Task: estimate the r2SCAN+rVV10 result for an adatom of H on the Se face on free-standing monolayer WSSe (Janus 2H).
Answer: most stable charge state for E_F at midgap 0.00 e

Q: What does B3LYP-D4/C-PCM give for the second intermediate in the aqueous cleavage of the Si-O bond of Si(OH)3-OH by H2O2 (keeping its O-O bond) (3 further explicit waters, etchant at 1 mol/L, associative path; at this point: adduct)?
A: The Si(central)–O(leaving) bond length is 1.665 Å.

Q: What does ωB97M-V//ωB97X-D3(BJ) give for dissociative electron attachment to gas-phase SbOF2 yielding F⁻ and SbOF (remark: not checked against measurements)?
A: The thermodynamic threshold (T = 0 K) is -0.26 eV.

Task: estimate the r2SCAN-D4//ωB97X-D3(BJ) result for the gas-phase dissociative ionization e⁻ + GaH2Et → GaHEt + H⁺ + 2 e⁻ (remark: not checked against measurements).
Answer: thermodynamic threshold (T = 0 K) 16.90 eV

Task: estimate the r2SCAN+rVV10 result for a free-standing α-Al2O3(0001) slab (corundum, R-3c) with 8 cation layers (indexed on a 4.8 × 4.8 × 13.0 Å cell, bare) (remark: not checked against measurements).
Answer: surface energy σ (mean of both faces) 2.15 J/m², energy relative to the bulk α (corundum, R-3c) phase 327.8 meV per cation and absolute vacuum-level difference between the two surfaces 0.00 eV

Task: estimate the DFT-r2SCAN result for interstitial N in HfZrO4 (space group Pc) (polar orthorhombic phase, Hf and Zr in alternate (001) planes, charge +3).
Answer: q_Bader(O) for one atom 3.9 Å from the defect center -1.33 e

Q: What does DFT-HSE06 give for TiRuSi (space group #62) (r2SCAN structure, axes b < a < c) (remark: its Fermi surface is small, so slight doping could change this greatly)?
A: The ballistic-limit conductance per cross-sectional area, current crossing the (001) plane is 0.0419 ×10¹⁵ S/m², the ballistic-limit conductance per cross-sectional area, current crossing the (100) plane is 0.0280 ×10¹⁵ S/m², the ballistic-limit conductance per cross-sectional area, current crossing the (010) plane is 0.0363 ×10¹⁵ S/m², the ballistic-limit conductance per cross-sectional area, current crossing the (110) plane is 0.0338 ×10¹⁵ S/m², the ballistic-limit conductance per cross-sectional area, current crossing the (101) plane is 0.0367 ×10¹⁵ S/m² and the ballistic-limit conductance per cross-sectional area, current crossing the (011) plane is 0.0398 ×10¹⁵ S/m².

Task: estimate the ωB97X-D3(BJ) result for gaseous Ga(OiPr)⁺ (doublet, cation of: isopropoxogallium).
Answer: gallium–oxygen distance 1.828 Å